Formula	Space group	Method	Result
Pt5InP	P4/mmm	rSCAN	computed band-gap energy 0.0 eV
MgGa2As2O7	R32	HSE06	density 4.273 g cm⁻³; average distance from each atom to its closest neighbor 1.821 Å; lattice parameter a 5.044 Å; length of lattice vector c 22.52 Å; average Mg-site bond length (6 nearest neighbors) 2.213 Å